TiLaSb₂ (#129), (101) surface plane, 11.9 Å film by PBEsol -> E_vac − E_F 4.09 eV
Pt₄VSSe₉ (#156) by PBEsol+DMFT -> largest long-lived d-shell local moment in the paramagnetic state 1.682 Bohr magnetons, largest equal-time local magnetic moment of any d shell 2.259 Bohr magnetons
Co₃MoW₂ (#25), (110) surface plane, 8.5 Å film by AM05 -> E_vac − E_F 4.52 eV
Cs2RuF2I3Br (Fmm2) by PBEsol -> magnetic moment 0.22 μ_B/atom
ZrNbCAs (P-3m1) by r2SCAN -> ΔE_f -1.01 eV/atom
Hg2Zn4STe5 (P1), Cu substituting for Zn (site 4 of 4), 1 in 12 by r2SCAN -> cell length a 4.331 Å, b lattice parameter 8.691 Å, lattice parameter c 9.703 Å, average distance from the dopant site to its nearest neighbor 2.264 Å, relative change in mean atomic volume -0.913 %
ZnCd₄SeTe₄ (#160) by Stillinger-Weber (force field) -> C44 18.86 GPa, VRH Poisson's ratio 0.300, v_L (polycrystal) 3.610 km/s, v_t (polycrystal) 1.929 km/s, Debye temperature Θ_D from the average sound velocity 203.2 K
In4SbSe3 (I4/mmm) by PET-MAD-S 1.6 (machine-learned potential) (remark: without LO-TO splitting) -> highest Γ-point phonon frequency 163 1/cm
Ni₄Ir, (100)-oriented film, about 8 Å thick ({310} on the underlying cubic axes), with Pt for the outermost Ni by vdW-DF-cx -> E_vac − E_F 4.99 eV
Al₉AgCu₅ (#5) by PET-OMAD-S (machine-learned potential) -> G_VRH 38.81 GPa, polycrystalline Young's modulus (Hill) 103.1 GPa, frequency of the highest optical mode at Γ in the computed cell 329.9 1/cm, excess enthalpy over a mechanical mixture of Immm Ag₂Al₃ and Immm Cu₂Al₃ 9.745 meV per atom, VRH Poisson's ratio 0.328, v_L (polycrystal) 5.403 km/s
TiCuNaS₃ (#62), nickel-for-copper substitution (Ni_Cu), 1 in 8 by vdW-DF2 (remark: doubtful) -> net magnetic moment of the simulation cell (spin only) 0.274 Bohr magnetons, highest spin magnetic moment among all atomic sites 0.176 Bohr magnetons
KYTe2 (R-3m), (10-10) surface, 5.1 Å film by PBEsol -> electron affinity 3.35 eV
Pt₁₂W (#204), (001) surface plane, 7.4 Å film by r2SCAN+D3(BJ) (remark: doubtful: it includes the strain energy of another functional's geometry) -> γ_surf 2.36 J m⁻²
LaPdAuIn (R3m), (11-20) surface, 4.7 Å film by r2SCAN+SOC -> electronic DOS in a window of about ±0.2 eV centered on the Fermi energy 0.383 states/eV per atom
GaInP₂ (#115), tin-for-gallium substitution (Sn_Ga) (site 3 of 3), 1 in 8 by LDA (remark: doubtful: it includes the strain energy of another functional's geometry) -> ΔE_sub 1.50 eV
ZnMg₄Sr (#51), silver-for-magnesium substitution (Ag_Mg) (next to 6 Mg, 4 Sr and 2 Zn), 1 in 16 by PBEsol -> ΔE_sub -0.04 eV
SnZnGeO₅ (#15) by r2SCAN -> average distance between Ge and its 4 nearest neighbours 1.763 Å
ZnNi₆Ta (#123), tin-for-tantalum substitution (Sn_Ta), 1 in 4 by r2SCAN+rVV10 -> electronic DOS in a window of about ±0.4 eV centered on the Fermi energy 0.613 states/eV per atom, spin polarization near the Fermi level -37.54 %, net magnetic moment of the simulation cell (spin only) 3.346 Bohr magnetons, highest spin magnetic moment among all atomic sites 0.406 Bohr magnetons
In₄As₃Sb (#121), phosphorus-for-arsenic substitution (P_As) (site 2 of 2), 1 in 12 by revPBE0 (remark: doubtful: the k-mesh, or the interpolation on it, may be too coarse) -> calculated maximum bandgap in the neighbourhood of the Fermi energy 0.606 eV, calculated gap between the highest occupied and lowest unoccupied levels 0.606 eV
cubic double perovskite strontium aluminum tantalate, cadmium-for-tantalum substitution (Cd_Ta), 1 in 4 by r2SCAN -> cell length a 7.833 Å, doped-site bond distance d_avg, averaged over the 6 nearest neighbours 2.121 Å, relative change in mean atomic volume 1.774 %
LaRbS₂ (#166), neutral vacancy on the sulfur sublattice (V_S), 28-atom cell, from the pure elements by HSE06 (remark: doubtful: it includes the strain energy of another functional's geometry) -> defect formation energy 5.25 eV
Ir₆ScSi₄ (#187), neutral vacancy on the iridium sublattice (V_Ir) (11-fold site), 33-atom cell by HSEsol -> electronic DOS in a window of about ±0.4 eV centered on the Fermi energy 0.232 states/eV per atom
Nb9AlB17 (C2/m), far pair by SevenNet-0 (machine-learned potential) -> energy of the pair relative to the two isolated defects -0.661 eV
SnTl₂MgS₄ (#121), titanium-for-tin substitution (Ti_Sn), 1 in 4 by r2SCAN -> cell length a 7.907 Å, lattice parameter c 6.523 Å, doped-site bond distance d_avg, averaged over the 4 nearest neighbours 2.280 Å, relative change in mean atomic volume -0.741 %